Task: estimate the r2SCAN+U result for SnVO(PO4) (space group P-1, triclinic) (at 600 K).
Answer: cubic anharmonic force as a percentage of the harmonic force at classical thermal displacements 19, percent of heat-carrying phonon scattering due to four-phonon processes 25 and percentage contribution of tunneling to thermal conductivity 37

Q: What does DFT-HSE06 give for Sr3InAlO6 (space group R-3c)?
A: The ε_inf is 3.55, the optical refractive index is 1.88, the birefringence magnitude is 0.075, the reflectivity below the band gap is 0.094 and the electronic contribution to the polarizability is 16.3 Å³ per formula unit.

Q: What does r2SCAN + spin-orbit coupling give for electrons in SrGa2O4 (space group P21/c)?
A: The thermopower S with 1e+18 carriers/cm³ at 900 K is -510 uV/K, the thermopower S with 1e+19 carriers/cm³ at 900 K is -314 uV/K and the thermopower S with 1e+20 carriers/cm³ at 900 K is -139 uV/K.

Q: What does HSE06 + spin-orbit coupling give for Bi2SnSe4 (space group R-3m, rhombohedral)?
A: The undoped a-axis Seebeck coefficient at 300 K is -143 uV/K, the undoped a-axis Seebeck coefficient at 600 K is -55 uV/K, the undoped a-axis Seebeck coefficient at 900 K is -32 uV/K, the undoped c-axis Seebeck coefficient at 300 K is 227 uV/K, the undoped c-axis Seebeck coefficient at 600 K is 269 uV/K and the undoped c-axis Seebeck coefficient at 900 K is 300 uV/K.